formula	symmetry	theory	Voigt–Reuss–Hill shear modulus [GPa]	modulus of elasticity (Hill average) [GPa]	polycrystalline Poisson's ratio ν (Hill average)
BaSrAl4O8	Imm2	DFT (PBEsol)	49.24	124.5	0.265